DFT results

scandium nickel silicide (Sc2Ni2Si) (space group Immm), (100) surface, 5.8 Å slab by HSE06 hybrid DFT → calculated band gap 0.00 eV
Y-Rh-Ni compound Y4RhNi (space group C2/c), (001) surface, 7.6 Å slab by HSE06 hybrid DFT → calculated band gap 0.00 eV